Q: What does r²SCAN give for GaPSe<sub>3</sub>S (P1) (remark: signs depend on the cell's orientation)?
A: The d<sub>14</sub> (SHG) is 38.1 pm/V, the d<sub>31</sub> (SHG) is -21.3 pm/V, the d<sub>32</sub> (SHG) is 18.2 pm/V, the d<sub>22</sub> (SHG) is 11.0 pm/V, the d<sub>13</sub> (SHG) is 10.5 pm/V and the d<sub>11</sub> (SHG) is 9.54 pm/V.